Formula	Method	Remark	Energy relative to the free gas (dissociated and chemisorbed) [eV]
one H2 molecule on free-standing graphene with a divacancy	HSE06-D3(BJ) on r2SCAN+rVV10 geometries	r2SCAN+rVV10 missed its lab check on the few such cases measured; bonds of the sheet break open; one such state, which may not be the lowest	-2.61